Simulation summary

We ran DFT (LDA) on the Al3Ag(100) surface (No. 129) (5.7-Å-thick slab) and found that its density of states within about 0.2 eV of the Fermi level is 0.379 states/eV per atom.
When the point defect H_O in fluorite uranium dioxide (on 1 of 16 sublattice sites) is calculated with DFT-PBEsol, the lattice constant a is 5.356 Å, the mean distance from the doped site to its 4 nearest neighbours is 2.348 Å and the change in volume per atom is 0.028 %.
We ran OFR2 on Ge3Se4 (No. 12) and found that its density of states within about 0.2 eV of the Fermi level is 0.344 states/eV per atom.
When the InZnY2(110) surface (No. 225) (12.8-Å-thick slab) is calculated with TM (remark: doubtful), the density of states within about 0.2 eV of the Fermi level is 0.993 states/eV per atom.
We ran PET-OMat-S (machine-learned potential) on TiRbKBrCl5 (No. 44) and found that its volume is 30 Å³ per atom.
When the point defect Mg_Ca in double perovskite MoCaSr2O6 (on 1 of 4 sublattice sites) is calculated with DFT-r2SCAN, the lattice constant a is 5.730 Å, the lattice constant b is 5.791 Å, the lattice constant c is 9.914 Å, the mean distance from the doped site to its 6 nearest neighbours is 2.152 Å and the change in volume per atom is -2.457 %.
When the point defect Sb_Pb in PbMgBr4 (No. 10) (on 1 of 4 sublattice sites) is calculated with r2SCAN+rVV10, the net spin moment of the cell is 1 μB and the largest spin moment on one atom is 0.389 μB.
We ran rev-vdW-DF2 on the iridium diphosphide(010) surface (No. 14) (5.8-Å-thick slab) and found that its electron affinity is 4.9 eV.
When a vanadium dopant on a gallium site in D019 GaMn3 (No. 194) (on 1 of 6 sublattice sites) is calculated with DFT-r2SCAN (remark: not the ground state; doubtful), the lattice constant a is 5.509 Å, the lattice constant c is 4.452 Å, the mean distance from the doped site to its 12 nearest neighbours is 2.730 Å and the change in volume per atom is 1.467 %.
We ran SOGGA on the neutral point defect V_Ca in PtPdCaGe2 (No. 119) (cell size N_atoms = 25) and found that its density of states within about 0.4 eV of the Fermi level is 0.506 states/eV per atom.
We ran PBEsol+DMFT on 211 MAX phase vanadium aluminum carbide and found that its largest lasting moment of a d shell in the paramagnet is 0.138 μB and its largest instantaneous moment of a d shell is 1.790 μB.
When Ru4Cu4V (No. 139) is calculated with DFT-PBEsol (remark: doubtful: the cell and its end members may not have kept one structure), the energy of mixing from VRu8 and VCu8 in the I4/mmm structure is 68.58 meV/atom.
We ran DFT-PBEsol on the RbSbO2(001) surface (No. 15) (9.3-Å-thick slab) and found that its electron affinity is 2.3 eV.
We ran HISS on the YLa2Mg(110) surface (No. 99) (7.8-Å-thick slab) and found that its density of states within about 0.2 eV of the Fermi level is 1.134 states/eV per atom.
When the point defect Re_Al in Al2Ru (No. 139) (on 1 of 18 sublattice sites) is calculated with mBEEF, the substitution energy is 2.4 eV.
We ran DFT-r2SCAN on the neutral point defect v_V in Ga3Zn3V (No. 166) (28-atom supercell, referenced to the pure elements) and found that its formation energy is 2.4 eV.